monoclinic Sc₂Mo₂C₃ (001) surface (space group C2/m), 5.2-Å-thick slab | r2SCAN meta-GGA | theoretical band-gap energy 0.0 eV
monoclinic Au₄In₂Sb (space group P2₁/m), neutral interstitial indium (Inᵢ), supercell of 28 atoms | HSE06 hybrid DFT | DOS within ~0.4 eV of E_F 0.333 states/eV per atom
ordered Sb₂Se₁.₅Te₁.₅, 2D sheet | PBE0@PBE (remark: doubtful) | E_vac − E_CBM 4.2 eV
CaMoO4 (space group I41/amd), neutral Ca vacancy, 48-atom cell, from the pure elements | DFT (PBEsol) | formation energy 11.7 eV
orthorhombic Sc₂RhGa₈ (space group Cmmm), scandium-site hafnium (Hf_{Sc}), site fraction 1/6 | HISS | DOS within ~0.4 eV of E_F 0.250 states/eV per atom
tetragonal Au₃Cu₂Ge (110) surface (space group P4/mmm), 4.4-Å-thick slab | r2SCAN meta-GGA | work function Φ 4.7 eV
orthorhombic copper(I) oxide (100) surface (space group Cmcm), 7.4-Å-thick slab | HSE06 hybrid DFT | E_vac − E_CBM 3.6 eV [experiment: Cu2O (cuprite, Pn-3m): electron affinity = 3.1 eV (300 K, approximate)]
TlAlSe2 (space group I4/mcm) | DFT (PBEsol) | volume per atom 25 Å3/atom